We ran MACE-MPA-0 (machine-learned potential) on Sc2SiGeO7 (Cm) (remark: doubtful: the cell and its end members may not have kept one structure) and found that its E_mix (ref. Sc₂Si₂O₇ and Sc₂Ge₂O₇, both C2/m) is 3.333 meV atom⁻¹.